zircon-type LuVO4 in I41/amd | revPBE+D3 (remark: the highest polar mode's) | frequency of the q = 0 transverse optical mode: 808 cm^-1
chalcostibite CuSbS2 | DFT-LDA (remark: the highest polar mode's) | frequency of the q = 0 transverse optical mode: 354 cm^-1
zinc-blende GaAs in F-43m | r2SCAN meta-GGA | frequency of the q = 0 transverse optical mode: 265 cm^-1 [experiment: zone-centre TO phonon = 271 cm⁻¹ (300 K, absorption spectra)]
Al2W3O12 in Pbcn | revPBE (remark: the highest polar mode's) | frequency of the q = 0 transverse optical mode: 1003 cm^-1
chalcopyrite FeCuS2 | r2SCAN meta-GGA (remark: the highest polar mode's) | frequency of the q = 0 transverse optical mode: 361 cm^-1
rock salt KBr in Fm-3m, no. 225 | optB88-vdW | frequency of the q = 0 transverse optical mode: 122 cm^-1 [experiment: zone-centre TO phonon = 118 cm⁻¹ (infrared absorption maximum)]
rock-salt SrS in Fm-3m | vdW-DF-cx | frequency of the q = 0 transverse optical mode: 189 cm^-1 [experiment: zone-centre TO phonon = 185 cm⁻¹]
pyrochlore Ti2Y2O7 in Fd-3m, no. 227 | r2SCAN0 (remark: the highest polar mode's) | frequency of the q = 0 transverse optical mode: 571 cm^-1